Within vdW-DF3-opt2, ZrPdSn [F-43m] is found to have a formation energy of -0.80 eV/atom. ScCo2Ga3 [Cmcm] was studied in r2SCAN, where its formation energy equals -0.35 eV/atom. InTaO4 [C2/c] was studied in r2SCAN, where its formation energy equals -2.55 eV/atom. Within r2SCANh, In7GaAl24P32 [P-43m] is found to have a formation energy of -0.67 eV/atom. Ac3Rh2 [R-3] was studied in r2SCAN, where its formation energy equals -0.62 eV/atom. Within r2SCANh, La7Cu16FeO32 [C2] is found to have a formation energy of -1.74 eV/atom. Within r2SCAN, BeSnP2 [I-42d] is found to have a formation energy of -0.30 eV/atom. Within r2SCAN, V3Fe4Ga [R-3m] is found to have a formation energy of -0.10 eV/atom. HfAu5 [C2/m] was studied in r2SCAN, where its formation energy equals -0.30 eV/atom. Zn2SnSiN4 [Pmn2_1] was studied in HSE06, where its formation energy equals -0.41 eV/atom. Within r2SCAN, Ti4TaN4 [I4/m] is found to have a formation energy of -1.70 eV/atom. CeRu2B [Pnma] was studied in r2SCAN, where its formation energy equals -0.45 eV/atom.